crystal; system; functional; d(C–H) at the transition state for the bond being cleaved [Å]; TS imaginary mode frequency with a frozen slab (absolute value) [cm⁻¹]; net charge on the adsorbate at the saddle point (Bader partitioning) [e]; ZPVE correction to the forward barrier height [eV]
reaction Ru(C2H5)Cp(CO)2* → Ru(cyclo[CCHCHCHCH])(C2H5)(CO)2* + H* on Ru(0001) precovered with 1.3 (Cp) per nm²; 1.59 nm² of surface per periodic cell; rev-vdW-DF2; 1.44; 727; -1.25; -0.16